free-standing (110) slab of monoclinic (P21/c) Hf0.5Zr0.5O2 with 8 cation layers, layered Hf/Zr ordering, 3 adsorbed HCl per face, 38 Å² surface cell | one-shot HSE06 on r2SCAN+rVV10 orbitals and geometries (remark: not checked against measurements) | E_surf (mean of both faces, relative to the crystal and free HCl at 0 K): -0.14 J/m^2 | relative energy (references: bulk monoclinic P21/c and free HCl, 0 K): -42.0 meV per cation | bulk energy difference ΔE, parent phase minus monoclinic (P21/c) phase: 0.1 meV per cation | average adsorption energy E_ads per HCl molecule, referenced to the clean slab (negative if favourable): -1.259 eV